optB88-vdW+SOC run on Se6Ti2V [R-3, No. 148] finished: magnetic moment = 0.13 μB/atom